crystal, case, theory, remark, ΔE vs. bulk rutile (P42/mnm) + free H2O at 0 K [meV per cation]
4-cation-layer rutile (P42/mnm) TiO2(110) slab in vacuum, "2×1 supercell, 5 H2O adsorbed on each surface per 38 Å² cell", PBEsol on r2SCAN+rVV10 geometries, not checked against measurements; these methods wrongly put other TiO2 phases below rutile, -317.1